| Formula | System | Method | Wiberg bond order from Cu to the ligand's phosphoryl O | Lowest Cu–OH2 Wiberg bond index | max Wiberg BO for Cu–aqua bonds |
|---|---|---|---|---|---|
| [Cu(C2H5O7P2)(H2O)4]− in water | distorted square pyramidal, doublet, ligand bound by 1 phosphoryl O, protonated at alcohol O and phosphoryl O; ligand, in any protonation state: 1-hydroxyethane-1,1-diphosphonate | ωB97M-V/SMD//B3LYP-D4 with no outer waters | 0.26 | 0.08 | 0.20 |
| [Cu(C2H6O7P2)(H2O)3] in water | square pyramidal, doublet, ligand bound by 2 phosphoryl O, protonated at alcohol O and phosphoryl O ×2; ligand, in any protonation state: 1-hydroxyethane-1,1-diphosphonate | ωB97M-V/SMD//B3LYP-D4 with no outer waters | 0.23 | 0.07 | 0.17 |